Calculated properties

Compound, Symmetry, Case, Functional, Remark, Ballistic-limit G/W (chemical potential shift Δμ = -0.2 eV) [G₀/nm], Ballistic-limit G/W (chemical potential shift Δμ = -0.1 eV) [G₀/nm], Ballistic-limit G/W (chemical potential shift Δμ = +0.1 eV) [G₀/nm], Ballistic-limit G/W (chemical potential shift Δμ = +0.2 eV) [G₀/nm]
HfSi2, Cmcm, "free-standing 0.97 nm thick (010) film, 6 atomic layers, both faces Si-terminated and cut 2.10 Å above the next Hf layer, 300 K, current along [001]", PBEsol + non-self-consistent spin-orbit coupling on rescaled r²SCAN geometries, not checked against measurements, 9.88, 10.2, 8.65, 7.43